Calculated properties

Compound, Space group, System, Theory, Maximum local spin moment [Bohr magnetons]
cubic TiF2, Fm-3m, -, WC, 1.569
cubic TiCl2, Fm-3m, -, PBE, 1.684
TiNiSn, F-43m, on the lattice of HfNiSn, WC, 0.000
hexagonal VSe, P6_3/mmc, using the NiSe cell parameters, HSE03, 1.907
ZrRuN, P4/nmm, -, HSEsol, 0.530
VCoSn, F-43m, on the lattice of NbCoSn, LDA, 0.000
cubic NiScSb, F-43m, using the LuNiSb cell parameters, WC, 0.000